Relaxed structures from a DFT study of interstitial H in amorphous In-Sn oxide (In:Sn = 5:1)

They can include metastable forms and reference structures, such as a clean host or a free molecule. Learned potentials proposed many of the starting structures, and made any amorphous part.

A periodic cell (HIn50O95Sn10, charge +1), relaxed in r2SCAN:
156
Lattice="12.5885 0 0 0 12.5885 0 0 0 12.5885" pbc="T T T"
In 7.882 7.587 0.012
O 3.384 8.057 0.039
In 7.104 4.369 0.247
Sn 10.706 5.889 0.326
In 1.308 7.168 0.299
In 4.429 6.183 0.364
In 0.279 3.355 0.583
O 10.729 3.717 0.616
O 2.382 2.523 0.65
O 6.453 6.259 0.743
O 3.719 11.672 0.848
O 0.97 9.348 0.868
In 4.343 9.598 1
O 6.897 0.126 1.058
In 11.337 9.233 1.098
O 4.651 4.108 1.153
O 10.18 11.1 1.189
In 1.945 0.507 1.357
O 12.092 7.111 1.475
In 8.031 10.796 1.509
O 2.56 6.077 1.6
O 9.463 1.596 1.824
O 0.096 1.583 1.894
In 11.062 0.237 1.953
O 8.288 8.5 1.973
O 5.971 10.232 2.195
In 2.845 3.998 2.267
In 5.12 12.212 2.33
O 7.486 3.763 2.413
O 10.223 5.66 2.401
O 0.598 4.328 2.48
In 9.632 3.638 2.559
In 7.558 1.403 2.7
O 5.081 6.897 2.721
O 3.371 9.149 2.904
In 1.324 9.87 2.955
O 1.632 11.974 3.009
In 6.481 8.318 3.067
O 11.81 9.618 3.14
O 7.898 11.83 3.347
O 5.568 1.375 3.368
In 6.064 5.088 3.392
In 12.371 6.08 3.384
In 3.142 7.01 3.479
In 9.394 7.206 3.514
O 2.49 2.477 3.714
In 0.37 2.648 3.844
O 3.804 4.977 3.887
O 10.82 2.794 4.041
O 1.152 7.533 3.955
O 11.124 12.373 4.011
O 7.432 6.682 4.209
O 4.239 11.829 4.347
H 12.293 0.341 4.63
O 9.149 8.857 4.727
O 7.939 1.654 4.874
O 10.886 6.311 4.906
O 6.053 9.2 4.93
In 10.934 10.353 4.912
In 4.018 9.801 4.966
In 7.602 10.627 5.021
In 2.287 12.497 5.019
O 0.422 0.935 5.128
O 1.884 10.264 5.051
In 9.805 0.819 5.308
In 3.718 3.41 5.268
O 5.828 4.083 5.254
O 0.24 4.26 5.334
O 8.749 4.423 5.271
In 5.484 0.723 5.383
O 3.408 7.723 5.537
In 10.703 4.066 5.774
O 9.316 11.429 5.793
In 1.317 8.436 5.934
O 3.596 1.501 6.107
Sn 7.445 3.217 6.102
In 7.827 7.543 6.145
O 11.827 8.977 6.23
O 6.329 11.729 6.447
O 10.7 2.061 6.757
O 2.967 4.726 6.751
In 11.118 7.1 6.896
O 11.567 11.641 6.878
In 4.239 6.448 6.952
O 0.68 6.64 6.977
O 7.91 9.443 7.01
O 6.093 2.039 7.056
O 3.979 10.096 7.135
Sn 0.985 4.574 7.177
In 12.525 0.886 7.28
O 6.07 7.446 7.326
O 1.883 12.421 7.256
O 9.155 6.651 7.553
In 5.938 9.748 7.627
O 1.173 2.621 7.68
O 11.265 4.842 7.744
O 8.53 0.495 7.831
In 9.001 11.065 7.873
O 8.309 3.506 7.984
O 1.479 9.324 7.982
In 6.416 0.284 8.334
In 3.012 1.638 8.289
In 12.057 10.209 8.253
Sn 2.671 10.983 8.421
O 5.166 5.175 8.459
In 9.743 1.808 8.739
O 3.133 7.007 8.776
O 11.623 8.14 8.819
O 4.234 12.446 8.821
Sn 9.394 5.088 8.926
In 1.012 7.377 8.984
O 7.154 10.965 9.046
O 11.634 0.927 9.214
O 1.251 5.135 9.193
In 6.327 3.607 9.336
In 6.435 6.93 9.438
O 10.156 10.382 9.431
O 5.49 8.938 9.563
O 0.683 11.313 9.649
O 3.788 3.157 9.656
Sn 3.499 5.176 9.724
O 7.629 5.293 9.808
O 6.533 1.64 9.867
O 10.137 3.385 10.077
O 2.265 0.954 10.175
In 12.121 4.432 10.244
O 10.62 6.048 10.251
In 10.234 8.325 10.396
O 3.075 10.382 10.423
O 8.011 8.168 10.457
In 3.702 8.337 10.54
Sn 0.347 0.707 10.733
O 4.788 6.535 10.779
Sn 6.801 9.988 10.808
O 1.421 8.053 10.905
O 8.803 0.515 10.992
In 3.792 12.343 11.122
O 0.198 2.705 11.205
O 5.678 4.025 11.305
O 5.828 11.708 11.261
In 10.081 11.453 11.437
In 1.028 10.174 11.46
O 2.911 4.884 11.64
O 11.514 9.854 11.593
Sn 6.832 0.863 11.718
In 9.826 2.162 12.026
Sn 3.975 3.147 11.955
O 8.346 10.38 12.037
O 11.289 0.548 12.097
O 4.777 1.354 12.127
O 12.57 5.395 12.14
O 1.278 12.18 12.206
O 5.993 8.915 12.323
O 7.802 2.514 12.383
O 8.8 5.582 12.506
O 10.103 7.845 12.496

A periodic cell (HIn50O95Sn10, charge +1), relaxed in HSE06:
156
Lattice="12.5885 0 0 0 12.5885 0 0 0 12.5885" pbc="T T T"
In 7.881 7.59 0.016
O 3.398 8.071 0.028
In 7.093 4.377 0.267
Sn 10.694 5.903 0.337
In 4.417 6.18 0.341
In 1.312 7.189 0.302
O 2.368 2.517 0.645
In 0.251 3.339 0.593
O 10.711 3.713 0.596
O 6.429 6.27 0.687
O 0.974 9.355 0.854
O 3.722 11.676 0.859
In 4.348 9.607 0.999
O 6.894 0.133 1.081
O 4.621 4.104 1.122
In 11.348 9.247 1.091
O 10.188 11.123 1.198
In 1.919 0.498 1.331
O 12.095 7.128 1.468
In 8.025 10.786 1.51
O 2.573 6.102 1.592
O 9.446 1.599 1.831
O 0.075 1.564 1.895
In 11.026 0.249 2.025
O 8.272 8.486 1.98
O 5.966 10.24 2.202
In 2.846 4.015 2.252
In 5.112 12.209 2.334
O 7.482 3.805 2.418
O 10.212 5.678 2.385
In 9.617 3.646 2.523
O 0.614 4.343 2.457
O 5.112 6.886 2.74
In 7.604 1.323 2.767
O 3.374 9.14 2.899
In 1.34 9.876 2.937
O 1.641 11.973 2.99
In 6.48 8.324 3.073
O 11.831 9.646 3.121
O 5.627 1.305 3.421
In 6.082 5.093 3.437
In 12.373 6.09 3.356
O 7.948 11.774 3.363
In 3.164 7.006 3.478
In 9.377 7.182 3.537
O 2.49 2.522 3.709
In 0.384 2.675 3.837
O 3.826 4.976 3.872
O 10.872 2.909 3.97
O 1.171 7.505 3.953
O 11.078 12.377 4.065
O 7.425 6.691 4.241
O 4.205 11.819 4.365
H 12.288 0.365 4.651
O 9.144 8.835 4.734
O 8.049 1.663 4.88
O 10.907 6.318 4.878
O 6.038 9.209 4.918
In 10.934 10.322 4.895
In 4.008 9.789 4.972
O 1.881 10.241 5.031
In 7.598 10.6 5.042
In 2.26 12.461 5.012
O 0.432 0.946 5.105
O 5.838 4.037 5.249
In 3.709 3.427 5.263
O 8.745 4.441 5.321
In 5.423 0.688 5.421
O 0.254 4.247 5.361
In 9.79 0.708 5.463
O 3.41 7.716 5.543
In 10.709 4.064 5.734
In 1.312 8.42 5.92
O 9.323 11.325 5.854
O 3.585 1.531 6.115
Sn 7.462 3.192 6.091
In 7.808 7.532 6.17
O 11.83 8.969 6.218
O 6.34 11.723 6.458
O 10.73 2.062 6.736
O 2.962 4.743 6.738
In 11.125 7.093 6.878
O 11.607 11.66 6.857
O 6.136 1.986 7.017
In 4.22 6.452 6.979
O 0.674 6.641 6.982
O 7.857 9.419 7.034
O 3.971 10.107 7.139
Sn 0.989 4.577 7.185
O 1.897 12.411 7.234
In 12.563 0.894 7.268
O 6.049 7.428 7.35
O 9.168 6.67 7.535
O 1.194 2.626 7.676
O 11.228 4.847 7.701
In 5.91 9.758 7.652
O 8.595 0.466 7.838
In 8.961 11.01 7.919
O 8.311 3.487 7.983
O 1.477 9.318 7.963
In 12.055 10.213 8.229
In 6.453 0.3 8.335
In 3.013 1.641 8.295
Sn 2.649 10.983 8.418
O 5.151 5.138 8.472
In 9.794 1.829 8.7
O 3.116 6.986 8.791
O 11.623 8.154 8.815
O 4.235 12.453 8.807
Sn 9.411 5.09 8.88
In 1.002 7.383 8.981
O 7.135 10.974 9.061
O 11.673 0.953 9.187
O 1.209 5.141 9.186
In 6.374 3.629 9.371
O 10.161 10.376 9.437
In 6.437 6.946 9.452
O 5.49 8.95 9.583
O 0.684 11.294 9.624
O 3.725 3.158 9.697
Sn 3.514 5.174 9.735
O 7.648 5.319 9.753
O 6.538 1.65 9.866
O 2.25 0.914 10.149
O 10.146 3.383 10.053
O 10.613 6.046 10.213
In 12.111 4.445 10.271
In 10.239 8.322 10.394
O 3.074 10.389 10.404
O 8.007 8.183 10.471
In 3.694 8.344 10.537
Sn 0.341 0.725 10.726
O 4.787 6.551 10.759
Sn 6.799 9.998 10.829
O 1.421 8.061 10.902
O 8.771 0.495 11.042
In 3.818 12.351 11.072
O 0.211 2.718 11.212
O 5.673 4.029 11.306
O 5.838 11.722 11.268
In 1.016 10.185 11.443
In 10.077 11.458 11.465
O 2.922 4.906 11.636
O 11.509 9.867 11.601
Sn 6.827 0.877 11.736
Sn 3.961 3.151 11.946
O 11.274 0.569 12.035
In 9.81 2.159 12.004
O 4.766 1.361 12.094
O 8.346 10.381 12.051
O 12.537 5.405 12.153
O 1.246 12.181 12.191
O 6.001 8.943 12.339
O 7.797 2.539 12.36
O 8.793 5.597 12.517
O 10.111 7.85 12.488

A periodic cell (HIn50O95Sn10, charge +1), relaxed in r2SCAN:
156
Lattice="12.5885 0 0 0 12.5885 0 0 0 12.5885" pbc="T T T"
In 7.886 7.577 0.021
O 3.367 8.049 0.044
In 7.127 4.348 0.194
In 1.279 7.153 0.313
Sn 10.671 5.84 0.374
In 4.442 6.194 0.381
In 0.242 3.331 0.581
O 10.691 3.685 0.645
O 2.375 2.518 0.662
O 6.481 6.217 0.772
O 3.712 11.636 0.827
O 0.952 9.329 0.874
In 4.351 9.573 1.004
O 6.868 0.072 1.074
In 11.329 9.203 1.117
O 4.633 4.122 1.159
O 10.174 11.09 1.183
In 1.949 0.499 1.333
O 12.076 7.066 1.52
In 8.033 10.781 1.528
O 2.553 6.074 1.599
In 11.047 0.245 1.924
O 0.103 1.557 1.884
O 9.444 1.598 1.93
O 8.299 8.488 1.987
O 5.974 10.215 2.202
In 2.827 3.996 2.272
In 5.089 12.185 2.326
O 7.424 3.747 2.368
O 10.135 5.645 2.39
O 0.594 4.305 2.465
In 7.497 1.43 2.631
In 9.558 3.645 2.706
O 5.077 6.934 2.692
O 3.372 9.155 2.907
In 1.33 9.88 2.954
O 1.723 11.97 2.995
In 6.496 8.326 3.094
O 11.819 9.616 3.146
O 5.525 1.385 3.316
In 6.049 5.099 3.324
In 12.395 6.044 3.427
O 7.906 11.842 3.361
In 3.143 7.017 3.473
In 9.396 7.21 3.533
O 2.505 2.487 3.752
In 0.385 2.627 3.844
O 3.821 4.988 3.865
O 1.16 7.526 3.963
O 11.159 12.339 3.97
O 10.859 2.701 4.054
O 7.427 6.683 4.228
O 4.306 11.824 4.365
H 12.353 0.299 4.595
O 9.15 8.88 4.735
O 7.812 1.593 4.93
O 8.819 4.251 4.901
O 10.874 6.3 4.892
In 10.949 10.369 4.928
O 6.082 9.223 4.956
In 4.037 9.8 4.97
O 1.91 10.282 5.049
In 7.628 10.66 5.048
In 2.365 12.51 4.998
O 0.482 0.887 5.088
In 9.807 0.85 5.155
O 5.856 4.104 5.213
In 5.583 0.752 5.34
In 3.736 3.442 5.277
O 0.227 4.292 5.274
O 3.419 7.745 5.525
In 10.686 4.019 5.795
O 9.338 11.492 5.813
In 1.324 8.458 5.927
Sn 7.487 3.282 6.036
O 3.75 1.523 6.118
In 7.817 7.599 6.147
O 11.837 8.965 6.211
O 6.359 11.807 6.488
O 10.787 1.971 6.659
O 2.943 4.771 6.709
In 11.144 7.099 6.869
O 11.633 11.597 6.85
In 4.208 6.5 6.97
O 0.702 6.663 6.97
O 7.921 9.491 7.017
Sn 0.962 4.581 7.143
O 4.006 10.096 7.14
In 12.577 0.846 7.227
O 1.951 12.435 7.237
O 6.204 2.302 7.291
O 6.079 7.459 7.34
O 9.182 6.617 7.463
O 1.221 2.614 7.587
O 8.77 3.588 7.611
O 11.387 4.813 7.699
In 5.952 9.753 7.665
O 8.536 0.523 7.933
In 9.009 11.107 7.896
O 1.484 9.339 7.977
In 3.02 1.625 8.276
In 12.055 10.202 8.267
In 6.435 0.31 8.369
Sn 2.689 10.977 8.418
O 5.065 5.23 8.458
In 9.851 1.868 8.607
O 3.106 7.049 8.802
O 11.616 8.149 8.81
O 4.249 12.443 8.84
Sn 9.397 5.086 8.873
In 0.998 7.389 8.982
O 7.151 10.959 9.074
O 11.688 0.954 9.16
In 6.091 3.509 9.243
O 1.262 5.128 9.184
In 6.409 6.862 9.447
O 10.152 10.379 9.442
O 3.811 3.157 9.604
O 7.545 5.123 9.557
O 5.488 8.908 9.581
Sn 3.425 5.183 9.729
O 0.676 11.317 9.653
O 6.535 1.617 9.93
O 10.124 3.376 10.054
O 10.617 6.05 10.149
O 2.268 0.963 10.172
In 12.111 4.434 10.235
O 8 8.091 10.441
In 10.229 8.301 10.401
O 3.063 10.37 10.416
In 3.694 8.329 10.552
Sn 0.346 0.704 10.717
O 4.762 6.509 10.805
Sn 6.792 9.952 10.822
O 1.392 8.039 10.919
O 8.765 0.442 11.114
In 3.784 12.328 11.124
O 0.191 2.706 11.194
O 5.671 4.002 11.286
O 5.808 11.659 11.297
In 1.015 10.162 11.464
In 10.068 11.417 11.465
O 2.875 4.838 11.635
O 11.503 9.823 11.604
Sn 6.814 0.82 11.75
In 9.798 2.158 11.996
Sn 3.98 3.145 11.987
O 11.28 0.55 12.073
O 12.52 5.39 12.134
O 8.348 10.277 12.057
O 4.754 1.337 12.15
O 1.271 12.17 12.193
O 5.989 8.86 12.333
O 8.798 5.561 12.357
O 7.784 2.455 12.469
O 10.111 7.804 12.506

A periodic cell (HIn50O95Sn10, charge +1), relaxed in HSE06:
156
Lattice="12.5885 0 0 0 12.5885 0 0 0 12.5885" pbc="T T T"
In 7.885 7.576 0.029
O 3.378 8.055 0.036
In 7.12 4.351 0.209
In 1.273 7.17 0.323
Sn 10.659 5.84 0.399
In 4.43 6.183 0.356
In 0.217 3.313 0.587
O 10.675 3.671 0.637
O 2.361 2.509 0.663
O 6.456 6.223 0.719
O 3.714 11.628 0.834
O 0.946 9.328 0.863
In 4.359 9.572 1
O 6.855 0.082 1.093
O 4.599 4.12 1.131
In 11.332 9.213 1.117
O 10.173 11.109 1.188
In 1.928 0.489 1.307
O 12.072 7.066 1.53
In 8.026 10.784 1.53
O 2.563 6.091 1.589
O 0.086 1.541 1.879
In 11.014 0.263 1.95
O 9.417 1.605 1.991
O 8.293 8.475 1.995
O 5.972 10.216 2.201
In 2.825 4.005 2.263
In 5.077 12.168 2.33
O 7.404 3.764 2.379
O 0.596 4.308 2.448
O 10.111 5.645 2.39
In 7.491 1.402 2.671
In 9.54 3.647 2.717
O 5.118 6.927 2.724
O 3.377 9.144 2.902
In 1.344 9.88 2.937
O 1.739 11.963 2.973
In 6.508 8.338 3.11
O 11.84 9.639 3.137
O 5.536 1.337 3.342
In 6.067 5.108 3.374
In 12.409 6.045 3.421
O 7.917 11.813 3.371
In 3.171 7.012 3.469
In 9.393 7.202 3.557
O 2.5 2.534 3.757
In 0.394 2.642 3.837
O 3.844 4.985 3.849
O 10.882 2.727 4.036
O 1.188 7.495 3.966
O 11.143 12.339 3.978
O 7.437 6.697 4.266
O 4.282 11.812 4.382
H 12.365 0.31 4.593
O 9.155 8.879 4.746
O 8.825 4.225 4.894
O 10.892 6.303 4.871
O 6.086 9.25 4.947
In 10.965 10.366 4.934
O 7.829 1.58 4.952
In 4.041 9.785 4.976
O 1.918 10.255 5.03
In 2.342 12.457 4.989
O 0.498 0.886 5.062
In 7.645 10.665 5.072
In 9.806 0.83 5.16
O 5.867 4.078 5.223
In 3.727 3.463 5.279
O 0.234 4.289 5.278
In 5.545 0.729 5.353
O 3.428 7.742 5.531
In 10.696 4.008 5.776
In 1.322 8.444 5.915
O 9.358 11.479 5.853
Sn 7.499 3.268 6.038
O 3.772 1.56 6.132
In 7.814 7.611 6.17
O 11.843 8.944 6.196
O 6.373 11.836 6.503
O 10.807 1.948 6.629
O 2.931 4.794 6.697
O 11.708 11.576 6.813
In 11.157 7.087 6.855
In 4.194 6.515 6.996
O 0.703 6.666 6.979
O 7.891 9.503 7.025
Sn 0.958 4.582 7.142
O 4.013 10.104 7.145
In 0.014 0.839 7.204
O 1.973 12.431 7.216
O 6.253 2.33 7.338
O 9.199 6.622 7.44
O 6.074 7.46 7.36
O 1.234 2.615 7.565
O 8.822 3.59 7.572
O 11.39 4.813 7.659
In 5.939 9.754 7.694
In 8.98 11.096 7.926
O 8.562 0.511 8.003
O 1.487 9.339 7.962
In 3.018 1.627 8.274
In 12.056 10.201 8.257
In 6.457 0.329 8.382
Sn 2.68 10.976 8.411
O 5.04 5.232 8.468
In 9.896 1.881 8.566
Sn 9.401 5.085 8.838
O 3.088 7.044 8.817
O 11.618 8.16 8.815
O 4.241 12.443 8.834
In 0.993 7.4 8.982
O 11.725 0.971 9.127
O 7.129 10.956 9.087
O 1.244 5.127 9.179
In 6.076 3.508 9.257
O 10.154 10.379 9.438
O 7.543 5.124 9.491
In 6.4 6.857 9.463
O 3.8 3.158 9.598
O 5.49 8.905 9.604
O 0.675 11.306 9.639
Sn 3.413 5.177 9.725
O 6.509 1.611 9.952
O 10.13 3.371 10.028
O 10.609 6.042 10.105
O 2.257 0.945 10.156
In 12.104 4.45 10.255
In 10.23 8.299 10.405
O 3.059 10.373 10.398
O 7.999 8.092 10.457
In 3.684 8.331 10.551
Sn 0.342 0.716 10.704
O 4.743 6.511 10.793
Sn 6.789 9.956 10.841
O 1.386 8.044 10.923
In 3.805 12.332 11.081
O 8.741 0.43 11.165
O 0.189 2.716 11.196
O 5.668 3.996 11.291
O 5.813 11.665 11.308
In 0.999 10.168 11.45
In 10.059 11.423 11.48
O 2.874 4.825 11.617
O 11.491 9.835 11.611
Sn 6.807 0.828 11.771
O 11.263 0.57 12.019
In 9.786 2.171 11.951
Sn 3.972 3.144 11.985
O 4.734 1.338 12.131
O 12.485 5.398 12.144
O 8.343 10.285 12.069
O 1.238 12.169 12.18
O 6 8.876 12.345
O 8.795 5.57 12.376
O 7.788 2.469 12.463
O 10.122 7.8 12.505

A periodic cell (HIn50O95Sn10, charge +1), relaxed in r2SCAN:
156
Lattice="12.5885 0 0 0 12.5885 0 0 0 12.5885" pbc="T T T"
In 7.773 7.687 0.055
O 3.361 8.041 0.055
In 4.386 6.121 0.26
In 1.318 7.05 0.308
Sn 10.681 5.849 0.368
O 2.328 2.576 0.493
In 0.284 3.335 0.536
In 6.831 4.295 0.481
O 10.692 3.735 0.557
O 6.382 6.339 0.884
O 0.87 9.204 0.867
O 3.688 11.658 0.937
In 11.265 9.162 1.045
In 4.31 9.587 1.036
O 6.85 0.148 1.085
O 4.645 4.026 1.065
O 10.162 11.034 1.118
In 1.912 0.496 1.468
O 12.111 6.904 1.548
In 7.999 10.781 1.513
O 2.663 5.992 1.616
O 0.006 1.57 1.781
O 9.481 1.555 1.756
In 11.103 0.139 1.867
O 8.26 8.58 1.975
O 5.936 10.187 2.232
In 2.938 3.74 2.274
O 9.881 5.726 2.274
In 5.12 12.219 2.361
In 9.688 3.609 2.482
O 7.548 3.691 2.463
O 0.653 4.206 2.468
In 7.614 1.323 2.775
O 1.188 11.665 2.816
O 3.422 8.967 2.912
In 1.225 9.559 2.947
In 6.482 8.255 3.131
O 2.432 1.8 3.178
O 11.481 9.154 3.151
O 7.868 11.811 3.321
O 5.313 6.574 3.371
In 9.755 7.558 3.439
O 5.621 1.315 3.478
In 12.565 5.935 3.475
In 3.249 6.814 3.536
In 0.413 2.521 3.78
In 6.839 5.141 3.806
O 10.988 12.193 3.843
O 1.231 7.51 3.939
O 10.852 2.817 3.986
O 3.173 4.719 4.074
O 7.826 6.899 4.247
O 4.012 11.828 4.303
In 1.955 12.361 4.736
O 10.947 6.291 4.829
O 9.186 9.046 4.802
O 8.127 1.659 4.85
In 4.009 9.776 4.918
In 10.905 10.403 4.946
O 6.081 9.264 4.953
O 1.839 10.181 4.967
In 7.622 10.743 5.066
In 10.053 0.869 5.162
O 0.446 1.063 5.195
O 8.648 4.402 5.212
O 0.279 4.287 5.276
In 5.191 0.665 5.435
O 5.933 4.201 5.423
In 3.938 3.607 5.582
O 3.405 7.709 5.553
In 10.687 4.127 5.664
O 9.302 11.608 5.858
In 1.35 8.426 5.97
O 3.489 1.711 6.139
Sn 7.503 3.061 6.149
In 7.932 7.724 6.161
O 11.86 8.979 6.183
O 6.239 11.768 6.45
O 10.693 2.151 6.705
In 11.146 7.127 6.847
O 11.602 11.637 6.85
O 6.034 2.003 6.996
O 3.023 4.842 7.027
In 4.313 6.606 7.019
O 0.684 6.654 6.968
O 7.927 9.577 7.062
O 3.963 10.045 7.098
In 12.57 0.915 7.219
Sn 0.987 4.6 7.154
O 6.163 7.522 7.345
O 1.894 12.415 7.253
O 9.187 6.719 7.534
O 11.22 4.889 7.64
In 5.937 9.822 7.621
O 1.128 2.697 7.762
In 9.003 11.205 7.905
O 8.462 0.609 7.964
O 8.277 3.553 7.982
O 1.463 9.355 8.001
In 2.958 1.637 8.282
In 12.042 10.238 8.266
In 6.36 0.335 8.365
Sn 2.708 10.99 8.386
O 5.253 5.23 8.483
In 9.829 1.876 8.671
Sn 9.446 5.12 8.826
O 3.132 7.082 8.792
O 11.606 8.163 8.793
O 4.221 12.455 8.79
In 0.987 7.4 9.006
O 11.653 0.932 9.14
O 7.127 11.038 9.074
O 1.188 5.194 9.179
In 6.414 3.681 9.417
In 6.471 6.976 9.443
O 10.123 10.405 9.434
O 5.472 8.987 9.547
O 3.731 3.196 9.64
Sn 3.494 5.215 9.63
O 0.581 11.312 9.733
O 6.454 1.699 9.898
O 7.742 5.352 9.854
O 10.137 3.434 10.028
O 2.241 0.966 10.161
In 12.119 4.413 10.235
O 10.595 6.064 10.236
In 10.204 8.293 10.374
O 3.033 10.391 10.402
O 7.99 8.168 10.487
In 3.7 8.367 10.563
Sn 0.324 0.665 10.71
O 4.818 6.583 10.752
Sn 6.734 10.048 10.803
O 1.405 8.041 10.931
O 8.704 0.469 11.124
O 0.123 2.663 11.174
In 3.672 12.334 11.216
O 5.625 4.106 11.309
O 5.738 11.732 11.295
H 8.515 5.396 11.371
In 10.025 11.401 11.424
In 0.985 10.143 11.485
O 2.888 4.976 11.555
O 11.457 9.747 11.569
Sn 6.747 0.897 11.75
Sn 3.88 3.15 11.824
O 11.262 0.473 12.017
O 8.288 10.32 12.046
O 4.708 1.377 12.121
In 9.751 2.096 12.068
O 12.545 5.369 12.113
O 1.363 12.172 12.204
O 8.653 5.484 12.348
O 5.925 8.938 12.299
O 7.725 2.588 12.359
O 10.028 7.738 12.524

A periodic cell (HIn50O95Sn10, charge +1), relaxed in HSE06:
156
Lattice="12.5885 0 0 0 12.5885 0 0 0 12.5885" pbc="T T T"
O 3.364 8.072 0.043
In 7.778 7.69 0.062
In 4.379 6.142 0.252
In 1.298 7.045 0.312
Sn 10.666 5.826 0.429
O 2.312 2.596 0.467
In 0.254 3.306 0.541
In 6.821 4.294 0.455
O 10.667 3.705 0.604
O 6.384 6.318 0.808
O 0.83 9.174 0.869
O 4.628 4.033 1.035
In 4.321 9.592 1.046
O 3.686 11.655 0.956
O 6.816 0.151 1.106
In 11.229 9.152 1.056
O 10.157 11.039 1.133
In 1.894 0.48 1.451
In 7.983 10.782 1.517
O 2.665 6.024 1.605
O 12.115 6.845 1.583
O 9.469 1.537 1.797
O 12.579 1.534 1.778
In 11.089 0.117 1.918
O 8.25 8.579 1.98
In 2.933 3.732 2.247
O 9.823 5.724 2.289
O 5.928 10.204 2.253
In 5.095 12.218 2.379
In 9.648 3.611 2.534
O 7.523 3.704 2.453
O 0.682 4.183 2.459
In 7.606 1.284 2.796
O 1.178 11.621 2.782
O 3.422 8.969 2.91
In 1.221 9.519 2.936
O 2.431 1.783 3.121
O 11.458 9.131 3.143
In 6.506 8.287 3.157
O 5.336 6.607 3.306
O 7.914 11.785 3.33
O 5.638 1.263 3.522
In 0.021 5.912 3.492
In 3.274 6.816 3.527
In 9.759 7.542 3.47
In 0.43 2.508 3.765
In 6.831 5.163 3.78
O 1.258 7.498 3.938
O 11.007 12.177 3.886
O 10.889 2.826 3.965
O 3.237 4.713 4.029
O 7.813 6.905 4.277
O 3.988 11.829 4.333
In 1.923 12.302 4.676
O 8.17 1.661 4.835
O 10.977 6.287 4.806
O 9.182 9.041 4.817
In 4.014 9.769 4.909
O 1.845 10.157 4.948
O 6.086 9.287 4.956
In 10.899 10.381 4.965
O 8.685 4.37 5.135
In 7.628 10.76 5.09
In 10.053 0.841 5.184
O 0.512 1.062 5.182
O 0.311 4.299 5.264
O 5.959 4.203 5.395
In 5.162 0.662 5.473
In 3.956 3.654 5.59
In 10.714 4.124 5.633
O 3.421 7.71 5.551
O 9.313 11.593 5.904
In 1.358 8.428 5.974
Sn 7.524 3.074 6.105
O 3.536 1.778 6.186
In 7.919 7.741 6.178
O 11.875 8.96 6.156
O 6.246 11.778 6.463
O 10.72 2.141 6.671
In 11.165 7.126 6.829
O 11.659 11.622 6.829
O 6.102 1.991 6.968
O 3.015 4.889 6.996
O 0.699 6.671 6.974
In 4.294 6.642 7.058
O 7.909 9.586 7.074
O 3.988 10.035 7.088
In 0.015 0.91 7.195
Sn 0.988 4.616 7.154
O 1.911 12.417 7.283
O 6.156 7.526 7.377
O 9.205 6.727 7.486
O 11.225 4.912 7.566
O 1.14 2.712 7.723
In 5.942 9.84 7.651
O 8.292 3.579 7.924
In 8.982 11.194 7.944
O 8.505 0.598 8.045
O 1.474 9.386 8.003
In 2.944 1.647 8.29
In 12.05 10.259 8.28
In 6.389 0.362 8.369
Sn 2.759 10.995 8.357
O 5.233 5.219 8.494
In 9.882 1.906 8.631
Sn 9.46 5.136 8.776
O 3.114 7.079 8.818
O 11.615 8.198 8.781
O 4.243 12.47 8.765
In 0.973 7.409 9.012
O 11.69 0.968 9.103
O 7.111 11.046 9.096
O 1.148 5.205 9.173
In 6.452 3.699 9.413
O 10.111 10.401 9.448
In 6.471 6.988 9.467
O 5.467 9.004 9.573
O 3.653 3.212 9.667
Sn 3.512 5.228 9.652
O 7.754 5.367 9.803
O 0.466 11.306 9.814
O 6.468 1.719 9.901
O 10.162 3.487 9.933
O 2.214 0.919 10.129
In 12.104 4.419 10.249
O 10.595 6.098 10.157
In 10.213 8.275 10.378
O 3.008 10.408 10.359
O 7.989 8.172 10.509
In 3.682 8.385 10.564
Sn 0.303 0.659 10.702
O 4.814 6.607 10.744
Sn 6.724 10.059 10.829
O 1.391 8.046 10.94
O 8.666 0.439 11.22
O 0.1 2.655 11.18
In 3.649 12.335 11.202
O 5.612 4.103 11.281
O 5.716 11.736 11.303
H 8.573 5.389 11.356
In 10.014 11.386 11.434
In 0.944 10.138 11.498
O 2.896 5.01 11.558
O 11.417 9.718 11.594
Sn 6.714 0.898 11.761
Sn 3.866 3.166 11.815
O 11.243 0.462 11.992
O 4.68 1.385 12.083
O 12.489 5.357 12.123
O 8.277 10.32 12.064
In 9.711 2.03 12.176
O 1.371 12.171 12.197
O 8.68 5.46 12.328
O 5.939 8.957 12.328
O 7.699 2.576 12.378
O 10.031 7.704 12.546
